Simulation summary

- sapphire (Al2O3), Hf at the Al position next to the Al vacancy (HfAl–VAl), charge -1, spin 1/2, about C1 symmetry, nucleus: Al with 6 O at 1.84 to 1.99 Å, 1.99 Å from the atom with the most spin: r2SCAN on HSE06 geometries (remark: the isotropic part lacks core polarization) ²⁷Al Fermi contact coupling A_iso -11.9 MHz, axial part b of the aluminum-27 hyperfine interaction (A∥ = A_iso + 2b) 0.71 MHz
- AlN (aluminum nitride), O at the N position next to Zn at the Al position (ON–ZnAl), charge +1, spin 1/2, about Cs symmetry, nucleus: Al with 4 N at 1.87 to 1.91 Å, 1.91 Å from the atom with the most spin, mean of 2 alike: HSE06 (remark: the isotropic part lacks core polarization) ²⁷Al Fermi contact coupling A_iso -22.0 MHz, axial part b of the aluminum-27 hyperfine interaction (A∥ = A_iso + 2b) 0.83 MHz
- C in #227, substitutional Al impurity next to interstitial C (Al_{C}–C_{i}), charge -2, spin 1/2, about Cs symmetry, nucleus: Al with 5 C at 1.80 to 2.04 Å, part of the defect, 2.4 Å from the atom with the most spin: DD-PBE0 on HSE06 geometries (remark: the isotropic part lacks core polarization) ²⁷Al Fermi contact coupling A_iso 3.22 MHz, axial part b of the aluminum-27 hyperfine interaction (A∥ = A_iso + 2b) 0.95 MHz